Calculated properties

Q: What does ωB97X-D3(BJ) give for the transition state of the gas-phase ligand exchange Cu(iPr-amd) + SiH2Cl2 → CuH + SiHCl2N(C(CH3)(NCH(CH3)2))(CH(CH3)2) (singlet path; iPr-amd: N,N'-diisopropylacetamidinate)?
A: The bond-breaking Cu···N distance is 1.88 Å, the order of the breaking copper-nitrogen bond from Mayer analysis is 0.69, the bond-breaking Si···H distance is 1.69 Å, the order of the breaking silicon-hydrogen bond from Mayer analysis is 0.42, the r_Cu–H (forming bond) is 1.55 Å and the MBO(Cu···H) for the bond being formed is 0.46.